Calculated properties

Nb-substituted perovskite KTaO3 (1 Nb on Ta sites per 8 formula units), at zero stress; r2SCAN+rVV10 (remark: not checked against measurements); E − 0.875 E(perovskite KTaO3) − 0.125 E(perovskite KNbO3): 4.4 meV per formula unit
Pca2_1 HfO2:Ca with 3.12% Ca on the cation sublattice and 1.56% compensating plus 3.12% uncompensated V_O on the O sublattice, cell and ions relaxed to zero stress, single Hf31CaO61 SQS cell, single-domain state, 1 along the long axis, 3 along P measured from the fluorite phase; r2SCAN+rVV10; piezoelectric tensor component e33 at fixed internal coordinates: 0.56 C/m2; relaxed-ion minus clamped-ion piezoelectric constant e33: -2.05 C/m2; elastic constant C33 without internal-strain relaxation: 432 GPa
gas-phase dissociative ionization e⁻ + VCp(OH) → VCp⁺ + OH + 2 e⁻; PBE0-D3(BJ)//ωB97X-D3(BJ) (remark: not checked against measurements); thermochemical threshold at 0 K: 10.93 eV
Si(110) with one H bonded to every outermost Si atom, etch step (*Si)(*SiH)SiBr2 + Br(g) → Si-Br-Si, with the radical bridging the two atoms whose bond has parted (Br• breaking the Si-Si chain bond; once the site has reacted with 1 HBr), cell area 1.25 nm²; HSE06-D3(BJ)//r2SCAN+rVV10 (remark: not checked against measurements; other bonds change too; without the halogen atom's spin-orbit coupling); reaction energy from the separated reactants to the product: -1.35 eV
bilayer of a-ZrO2 on top of a-SiO2, Zr atom (bonded to 7 O at 2.00 to 2.57 Å; 4.2 Å from the defect's centre; 2.9 Å into the amorphous ZrO2 from the interface) at interstitial H (charge -1; 3.1 Å into the amorphous ZrO2 from the interface) in a stack; PBEsol ΔSCF on HSE06 geometries (remark: atoms' shifts narrowly missed their lab check; one small model of the interface); change in the same atom's Zr 3d binding energy on introducing the defect: -0.04 eV; initial-state Zr 3d binding energy shift relative to the same atom in the defect-free structure: -0.04 eV; final-state (screening) contribution to the Zr 3d binding energy shift relative to the same atom in the defect-free structure: 0.00 eV
the gas-phase insertion ScCp2Cl + SiF2 → Sc(SiClF2)Cp2; collision-limit rate theory on ωB97M-V//ωB97X-D3(BJ) (remark: this method missed its lab check on rates; no saddle was found, and the real rate may be far lower; may be far slower at low pressure; the bond is only partly broken in the product); log10 of an upper bound on the fraction of collisions that lead to reaction at 400 °C in the high-pressure limit: -0.1
heavily doped InGaZnO4 (R3m) in which 1.4×10²¹ tellurium atoms per cm³ replace 11.1% of the gallium atoms, layered Ga/Zn ordering, periodically repeated neutral impurities of C_s symmetry, r2SCAN lattice of the pure host crystal, spin-orbit coupling not included; TASK on r2SCAN geometries (remark: not checked against measurements; another form is close in energy, and other methods may prefer it); calculated band center of the lowest spin-majority impurity band in the band gap, measured from the valence band maximum: 0.24 eV; calculated bottom of the lowest-lying majority-spin impurity band within the bandgap, relative to the VBM: 0.04 eV; calculated majority-spin lowest impurity band in the gap, top above the valence band maximum: 0.30 eV; occupancy f of the lowest majority-spin impurity band (IB) in the gap: 100 %; localization on Te of the lowest majority-spin impurity band in the gap: 20 %; tellurium-neighbour weight of the lowest majority-spin impurity band in the gap: 53 %
interstitial O near the interface of amorphous HfO2 on amorphous InGa3Zn2O8, 0.7 Å into the amorphous HfO2 from interface 1, bonded to 2 O at charge +2, bonded to 2 Hf + 2 Zn at charge -2, Fermi level at the VBM of amorphous InGa3Zn2O8, against O2 molecules; HSE06 (remark: one site in one model; not converged with the cell's size; not checked against measurements); formation energy of the defect with charge q = +2: -1.85 eV; formation energy of the defect with charge q = +1: -0.61 eV
slab model of the monoclinic Hf0.5Zr0.5O2 (111) surface (P21/c, free-standing, 6 cation layers), Hf and Zr planes in alternation, bare slab, 2 Gd substituted for Hf and 1 O vacancy per 49 Å² cell, dopants at mid-thickness; one-shot HSE06 on r2SCAN+rVV10 orbitals and geometries (remark: not checked against measurements); doping reaction energy (reactant: bixbyite Gd2O3, by-product: monoclinic HfO2): 0.648 eV per Gd
W_Ga + H near the interface of amorphous SiO2 on amorphous InGaZnO4, 0.3 Å from interface 1 on the amorphous InGaZnO4 side; TASK (remark: one site in one model; shallow levels aren't counted; the passivant doesn't stay bonded at the defect; its depth differs with its charge); preferred charge state for a Fermi level at the valence band top of amorphous InGaZnO4: 4 e; stable defect charge for the Fermi level at the bottom of the conduction band of amorphous InGaZnO4: 2 e
hafnon (HfSiO4), (H_i + Ti_Hf) complex, charge 0, C1 symmetry, local vibrational mode: the highest of 3, mainly a stretch of O-H; RPBE at r2SCAN's lattice; harmonic frequency: 3286 cm^-1
α-cristobalite SiO2(101) with 4.9 single silanols per nm², reaction O-B(NMe2)2* + H2O → O-B(NMe2)(OH)* + HNMe2 (co-reactant's ligand exchange; following O-H* + B(NMe2)3 → O-B(NMe2)2* + HNMe2; the grafted B is bonded to one O of the surface), 1.63 nm² cell; r2SCAN+rVV10 (remark: so low a frequency is only rough); TS imaginary frequency (lower bound): 140 cm^-1
N1 Ta1 in P-62m, Li_Ta center, lowest-energy inequivalent site, rich limits bounded by the elemental phases or spontaneous vacancy formation, competing compounds not considered; r2SCAN (remark: not checked against measurements; may not be converged with the cell's size); defect formation energy of dissolved Li, Ta-rich chemical potentials, bulk Li reference: 0.64 eV; defect formation energy of dissolved Li, N-rich chemical potentials, bulk Li reference: -2.06 eV
non-crystalline Ga-Zn oxide of metal composition Ga:Zn = 1:2, Zn atom (bonded to 4 O; 2.74 Å from the defect) at interstitial H (charge -1; as H on metal; nearest metals Zn at 1.6 Å, Zn at 2.0 Å, Zn at 2.7 Å, Zn at 2.9 Å and Zn at 3.0 Å); LAK on r2SCAN geometries (remark: such values missed their lab check; a learned potential made the glass; usually not the lowest form at this charge; includes a lasting rearrangement of the glass); C_Q(⁶⁷Zn): 29.7 MHz
reaction Si2Cl6* → 2 SiCl3* on Si-terminated C54-TiSi2(111) precovered with 3.3 (Cp) per nm², A = 1.82 nm²; rev-vdW-DF2 (remark: this method missed its lab check on clean surfaces' barriers; only an estimate, as no saddle converged); activation barrier relative to the adsorbed reactant: 2.25 eV; transition-state energy relative to the gas-phase reactant: 1.69 eV
fivefold site of GaF3(01-12), ligand transfer F* + SiCl3(CH3) → Cl* + SiFCl2(CH3), which hands Cl to a top Ga atom (originally bonded to 5 F), cell area 2.01 nm²; r2SCAN+rVV10; Bader charge of the reacting Ga atom in the activated complex: 2.17 e; Bader charge of the reacting F atom in the activated complex: -0.78 e; Bader charge of the reacting Si atom in the activated complex: 2.94 e; Bader charge of the reacting Cl atom in the activated complex: -0.65 e
Cd-alloyed rock-salt MgO containing 8 Cd in place of Mg per 16 formula units, space group P1, single quasi-random configuration, relaxed stress-free cell, referred to pseudocubic axes a ≤ b ≤ c; LDA (remark: the same calculation in r2SCAN+rVV10 missed its lab check; the gap is narrow, which makes responses unsure); soft-mode dielectric strength normalised to the sum over all polar phonons (E ∥ a): 0.11; soft-mode dielectric strength normalised to the sum over all polar phonons (E ∥ b): 0.10; fraction of the c-axis ionic permittivity due to the soft mode: 0.28
reaction CoCp(CO)2* → Co(cyclo[CCHCHCHCH])(CO)2* + H* on Co/Si-terminated CoSi(100) precovered with 14.1 Si per nm², A = 1.56 nm²; harmonic transition-state theory on optB88-vdW//rev-vdW-DF2 (remark: the same calculation in rev-vdW-DF2 missed its lab check on clean surfaces' barriers; the surface itself rearranges; the barrier may be too high, as the path starts above the reactants' lowest state; may be too fast, as any rise to the separated fragments isn't counted); log10(k_1/s⁻¹), forward step, T = 200 °C: 0.4; log10(k_1/s⁻¹), forward step, T = 300 °C: 2.8; log10(k_1/s⁻¹), forward step, T = 400 °C: 4.5
uncovered GaAs (110) crystal face, etch step *AsH + HCl(g) → Cl (on 1 Ga) + *AsH-H (HCl splitting its H-Cl bond; once the site has reacted with 1 HCl), in-plane cell area of 1.35 nm²; HSE06-D3(BJ)//r2SCAN+rVV10 (remark: not checked against measurements); initial-state adsorption energy E_ad (negative for binding): -0.75 eV; reaction energy from separated reactants to product: -0.45 eV
freestanding (101)-oriented Hf0.5Zr0.5O2 thin film 8 cation layers thick, cut from the ferroelectric orthorhombic Pca2_1 phase, peroxo species formed by adding 1 O to each surface of a 37 Å² cell, c-axis polarization, Hf and Zr occupying alternate cation planes; r2SCAN+rVV10 (remark: not checked against measurements; it may have no barrier to the lower form; only metastable); average Bader charge per cation in cation layer 7 from the P+ surface: 2.65 e; average Bader charge per cation in cation layer 8 from the P+ surface: 2.60 e
Ru/o-Hf0.5Zr0.5O2/Ru stack in short circuit ((111)-oriented Pca2_1 film, (0001)-oriented metal), 6 cation planes thick, ordered alloy, hcp Ru strained to fit the film, abrupt single-domain model, polarization counted from cubic fluorite, with Ge in place of all the outermost cations at its top interface, at the top electrode; LDA on r2SCAN+rVV10 geometries (remark: the same calculation in r2SCAN+rVV10 missed its lab check; includes any change in the interface's bonding); change in electron Schottky barrier height on polarization reversal (P away from minus toward the electrode): 0.14 eV
surface reaction SiH3Cl_ad → SiH2Cl_ad + H_ad on Si-terminated TaSi2(10-12) in the presence of 9.2 coadsorbed Cl per nm², A = 1.53 nm²; r2SCAN+rVV10//rev-vdW-DF2 (remark: the same calculation in rev-vdW-DF2 missed its lab check on clean surfaces' barriers; the layer has a lower arrangement that the search missed; the barrier may be too high, as the path starts above the reactants' lowest state; the surface itself rearranges; counts from the reactant's rearranged layer; the top may be too high, as its layer is in a higher form than the reactant's; may include a further rebuilding of the surface; the layer is metastable; it binds differently on the clean surface); transition-state destabilisation relative to the clean surface, both energies referenced to the gas (positive = less stable): 2.39 eV
4H-SiC, (C_Si + C_Si) complex, 4H polytype, charge +1, C1 symmetry, local vibrational mode: the 3rd highest of 5, mostly of atoms other than the defect's C and C, in a phonon gap; r2SCAN (remark: its lab check passed, but had no case like this); harmonic vibrational frequency shift on substituting ¹³C for both ¹²C atoms of the defect: -0.9 cm^-1
a-In–Ga–Zn–O with cation ratio In:Ga:Zn = 4:1:1, Zn atom (bonded to 4 O; 2.54 Å from the defect) at an O vacancy with one H 3.6 Å away (charge -1; as H on metal; the missing O was bonded to 2 In, 1 Ga and 1 Zn; the metals nearest to the vacant site are Zn at 1.8 Å, In at 1.8 Å, Zn at 2.5 Å, In at 2.7 Å and In at 3.5 Å); LAK on r2SCAN geometries (remark: such values missed their lab check; a learned potential made the glass; it may ionize in a larger cell; metals trap two of the electrons, and in HSE06 such forms are almost never as stable as charge +1); C_Q(⁶⁷Zn): 44.2 MHz
a-In–Ga–Zn–O with cation ratio In:Ga:Zn = 3:1:1, O atom (bonded to 2 In and 1 Zn; 3.18 Å from the defect) at interstitial H (charge +1; as a hydroxyl; nearest metals In at 2.6 Å, In at 2.6 Å, In at 2.6 Å, Ga at 2.7 Å and In at 2.8 Å); r2SCAN (remark: such values missed their lab check; a learned potential made the glass; includes a lasting rearrangement of the glass); ¹⁷O NMR quadrupolar coupling parameter C_Q: 5.26 MHz; electric field gradient asymmetry parameter: 0.52
cassiterite (SnO2), C_O center, N↑ − N↓ equivalent to 0 μB at q = 0 and 1 μB at q = -1; HSE06 + one-dimensional multiphonon theory (remark: one charge is never the lowest (negative U); a lower electronic state was found; other routes probably dominate; such values missed their lab check badly, and real capture can be far faster); electron capture cross section by direct multiphonon emission at 300 K for the defect in charge state 0: 2.4e-19 cm²; electron capture cross section by direct multiphonon emission at 150 K for the defect in charge state 0: 4e-19 cm²; electron capture cross section by direct multiphonon emission at 450 K for the defect in charge state 0: 1.7e-19 cm²; electron capture coefficient C_n at 300 K by direct multiphonon capture, initial charge state 0: 6e-12 cm³/s; E_a of the electron capture cross section around 300 K, defect initially in charge state 0: -0.02 eV; direct NMP hole capture cross section, 300 K, charge state -1: 1.5e-18 cm²
bare InP(110) surface with no adsorbates, band of the antisymmetric Si-C stretch of CH3 bonded to Si (mixed with the rock of CH3 bonded to Si; one mode per cell) at the reacting site after the step SiMe3(NMe2) → SiMe3* + NMe2*, simulation cell of 1.5 nm²; PBEsol (remark: the product may have lower forms); harmonic vibrational frequency: 668 cm^-1
W(110) with no preadsorbed species, band of the Mo-O stretch of O bonded to Mo and two W (mixed with the symmetric W-O stretch of O bonded to Mo and two W; one mode per cell) at the reacting site before the step MoO2Cl* → MoO2* + Cl* (earlier: MoO2Cl2 dissociates at its bond to Cl), simulation cell of 1.1 nm²; r2SCAN+rVV10 (remark: other bonds also changed, which the equation doesn't show); mean length of the bonds involved in the stretch: 1.947 Å; Cartesian interatomic force constant along the bond: 12.0 eV/Å²; assigned motion's contribution to the vibrational band: 71 %
an extra Ga atom in amorphous ZrO2, charge +3, mean over cells; HSE06 on r2SCAN geometries (remark: not checked against measurements; a learned potential made the glass); migration energy barrier to a distance of 10 Å, referenced to the lowest site: 3.58 eV
grain boundary diffusion of Pd along the Σ5 (210)[001] symmetric tilt grain boundary in fcc Rh; r2SCAN (remark: this method missed its lab check); segregation energy relative to the most stable site in bulk Rh (negative = favourable): -0.42 eV
amorphous In-Zn oxide (In:Zn = 1:5), In atom (neighbours O at 2.03, 2.10, 2.12 and 2.20 Å; nearest metal Zn at 2.86 Å; 1.77 Å from the defect) with the most spin in its sphere at an O vacancy with one H 3.3 Å away (charge 0; as H on metal; the missing O was bonded to 4 Zn; the metals nearest to the vacant site are In at 1.8 Å, Zn at 2.0 Å, Zn at 2.1 Å, In at 2.5 Å and Zn at 3.4 Å); LAK on r2SCAN geometries (remark: not checked against measurements; a learned potential made the glass; it may ionize in a larger cell; the isotropic part lacks core polarization; this form is never the stable one in HSE06); ¹¹⁵In Fermi contact hyperfine coupling: 1024 MHz; weakest principal hyperfine coupling to the indium-115 nucleus: 951 MHz; principal value of A(¹¹⁵In) with the second-largest magnitude: 953 MHz; principal hyperfine parameter A_ii of ¹¹⁵In (largest in magnitude): 1168 MHz
aqueous conversion of [Hf(C6H10NO4)(OH)(H2O)2] (pentagonal bipyramidal, singlet, ligand bound by 2 alcohol O, 1 amine N and 1 carboxyl O) to [Hf(C6H10NO4)(OH)(H2O)3] (dodecahedral, singlet, ligand bound by 2 alcohol O, 1 amine N and 1 carboxyl O), balanced by liquid water; ligand, in any protonation state: bicinate; ωB97M-V/SMD//B3LYP-D4 with 12 explicit outer waters and a learned potential's vibrations (remark: not checked against measurements; unsure by about 10 kJ/mol); standard-state Gibbs free energy change (25 °C): 22.0 kJ mol⁻¹